First-principles data

Q: What does rev-vdW-DF2 give for the band of the skeletal bend at CH bonded to two C and Hf (the lower in wavenumber of 2 such; 2 modes per cell) at the reacting site after the step O-Hf(C5H5)(NMe2)(OH)* + H2O → O-Hf(C5H5)(OH)2* + HNMe2 (earlier: HfCp(NMe2)3 binds at O-H and loses NMe2 as HNMe2, then H2O replaces the grafted group's NMe2 with OH, releasing HNMe2) on hydroxylated α-cristobalite SiO2(101) (single silanols, 4.9 OH/nm²) (1.6 nm² cell) (remark: not checked against measurements; the product may have lower forms)?
A: The IR intensity per cell with the field normal to the surface is 0.5 km/mol.